{"formula": "low-density a-InGaZnO₄ model with ρ = 5.24 g·cm⁻³", "case": "O atom (bonded to 1 In and 3 Zn; 3.60 Å from the defect) at an O vacancy (charge +2; the missing O was bonded to 2 In and 2 Zn; nearest metals Zn at 2.3 Å, Zn at 3.1 Å, In at 3.1 Å and In at 3.2 Å)", "xc": "r2SCAN", "remark": "not checked against measurements; a learned potential made the glass; without the cell's charged background, about 0.2 eV higher per unit of positive charge; with the core hole its sign may differ", "initial-state O 1s binding-energy shift (relative to its element's mean in the defect-free film) [eV]": 0.24, "initial-state O 1s binding-energy shift (relative to the same atom without the defect) [eV]": -0.56}